At the r²SCAN+rVV10 level, ScRh$_3$B$_2$ in P6/mmm, no. 191 shows a density of 8.34 g/cm³, an energy above competing phases of 25 meV/atom, a cohesive energy of 6.41 eV/atom and a states at Fermi level of 0.36 per eV per atom.
According to r2SCAN meta-GGA, Ca$_3$GeTe$_4$ in R3m, no. 160 has a hole mass in the heaviest direction of 0.55 mₑ, a density-of-states mass of the holes of 0.42 mₑ, a holes' distance to the next band at their edge of 1.18 eV, a holes' least distance to the next band, among the states near their edge of 1.03 eV and a greatest mass of either carrier in any direction of 0.55 mₑ.
According to r2SCAN meta-GGA, Cs$_3$BeI$_4$Br in I4/mcm, no. 140 has a volume of 44.8 Å³ per atom.
According to r2SCAN meta-GGA, AgS$_2$ in Cc, no. 9 has a volume of 21.7 Å³ per atom.
According to DFT (PBE), LaGeBi in Cmcm, no. 63 has a density of 8.06 g/cm³, an energy above competing phases of -13 meV/atom, a cohesive energy of 4.22 eV/atom and a states at Fermi level of 0.34 per eV per atom.
According to PBEsol, quasi-harmonic to first order, skutterudite YRu$_4$P$_{12}$ has a mean linear thermal expansion from 300 to 1000 K by PBEsol of 8.0 10⁻⁶/K, a mean linear thermal expansion at 300 K by PBEsol of 7.1 10⁻⁶/K, a mean Grüneisen parameter at 300 K by PBEsol of 1.62 and a thermal pressure coefficient at 300 K by PBEsol of 3.76 MPa/K.
According to r²SCAN+rVV10, SrTlAs in Pnma, no. 62 has an energy above competing phases of 57 meV/atom.
According to r2SCAN meta-GGA, CuTh$_2$PN$_2$ in P6$_3$/mmc, no. 194 has a theoretical band gap of 0.35 eV.
According to r2SCAN meta-GGA, Cs$_2$MoO$_4$ in Cm, no. 8 has a density of 4.31 g/cm³ and a cohesive energy of 4.85 eV/atom. In the lab, Cs2MoO4 (orthorhombic, Pnma) shows a density of 4.38 g/cm³ (298 K).
At the rev-vdW-DF2 level, TlPbSeF in R3m, no. 160 shows a volume of 25.6 Å³ per atom.
At the HSE06 hybrid DFT level, Al3O3N in R-3m shows a theoretical band gap of 5.86 eV.
According to r2SCAN meta-GGA, MgRh3 in Imm2 has a density of 9.79 g/cm³, a cohesive energy of 4.77 eV/atom and a states at Fermi level of 0.60 per eV per atom.
According to r²SCAN, from the Fermi surface, Zr$_3$Se$_4$ in P6$_3$/m, no. 176 has a mean plasma frequency of 1.82 eV.
According to phonons alone in r²SCAN, at 300 K, CsCl-type ThTe has a mean free path of electrons at 300 K in r2SCAN of 25.9 nm.
According to r2SCAN meta-GGA, Cu4TiTe4 in P-43m has a magnetic moment of 0.00 μB per atom.
According to HSE06 hybrid DFT, CoSCl in Pmmn, no. 59 has a theoretical least direct gap of 1.30 eV.
At the r2SCAN meta-GGA level, Cu$_3$S$_2$ in P6$_3$/mmc, no. 194 shows a magnetic moment of 0.00 μB per atom.
At the r2SCAN meta-GGA level, Y$_5$PdTe$_4$ in R$\bar{3}$m, no. 166 shows a volume of 28.6 Å³ per atom.
According to HSE06 hybrid DFT, CsPbBO$_3$ in P2$_1$3, no. 198 has a formation energy of -1.91 eV per atom.
According to r2SCAN meta-GGA, Ti$_2$BSb in P6$_3$/mmc, no. 194 has a density of 5.99 g/cm³, a cohesive energy of 5.12 eV/atom and a states at Fermi level of 0.57 per eV per atom.
According to a learned potential, harmonic, on a structure that the potential relaxed and DFT didn't, Pt$_2$Cu$_2$Zn in I4/mmm, no. 139 has a lowest optical phonon at Γ (negative if imaginary) by a learned potential of 85 cm⁻¹, a highest phonon at Γ without the LO shift by a learned potential of 235 cm⁻¹, a lowest phonon among the waves that double the cell (negative if imaginary) by a learned potential of 41 cm⁻¹, a most imaginary phonon (negative, or 0 if there is none) by a learned potential of 0 cm⁻¹, a top of the phonon spectrum by a learned potential of 244 cm⁻¹ and a mean phonon frequency by a learned potential of 153 cm⁻¹.
According to Boltzmann equation in PET-MAD, on a structure that the potential relaxed and DFT didn't, scheelite-type BaWO$_4$ (temperature: 300) has a share of the lattice thermal conductivity that is tunnelling between modes at 300 K by the Boltzmann equation in a learned potential of 8 %, a share of the heat-carrying phonons' scattering that is by four-phonon collisions at 300 K by the Boltzmann equation in a learned potential of 11 % and a free path beyond which half of the heat is carried at 300 K by the Boltzmann equation in a learned potential of 17.1 nm.
According to r²SCAN+rVV10, PtTeI in P4$_2$/mmc, no. 131 has a volume of 29.4 Å³ per atom.
At the r²SCAN+rVV10 level, La₂IrI in R3̄m, #166 shows a formation energy of -1.20 eV per atom.